Simulation summary

Calculations on GeSc2Te4 (I-4) with PET-MAD-S 1.6 (machine-learned potential) (remark: without LO-TO splitting) yield a top zone-centre optical mode of 234 1/cm. Calculations on Ru4Pt2NiAl7 (C2/m, No. 12) with PET-OMat-S (machine-learned potential) (remark: without LO-TO splitting) yield a top zone-centre optical mode of 369 1/cm.